With HSE, we obtain for a nearest-neighbor O_{As}–Mg_{Ga} pair in zinc-blende gallium(III) arsenide (charge-state-specific ground-state geometry) (remark: a charge isn't stable at this strain) a hydrostatic strain-induced shift in formation energy for charge state q = -2 at ΔV/V = +1.5%, with EF at the valence band maximum of 89 meV, a change in defect formation energy at +2% biaxial strain in the (001) plane, most favorable orientation, charge state -2, Fermi level at the VBM of -247 meV and a strain-induced shift in formation energy for the lowest-energy defect orientation, uniaxial stress along [110], +1% strain, q = -2, EF = E_VBM of -106 meV.
Calculations on a nearest-neighbor Ga_{Sb}–Ga_{Sb} pair in zinc-blende gallium antimonide [F-43m] (charge-state-specific ground-state geometry) with HSE (remark: the pair may not be bound; a charge isn't stable at this strain; not checked against measurements) yield a hydrostatic strain-induced shift in formation energy for charge state q = -3 at ΔV/V = +1.5%, with EF at the valence band maximum of 58 meV and a change in defect formation energy at +2% biaxial strain in the (001) plane, most favorable orientation, charge state -3, Fermi level at the VBM of -388 meV.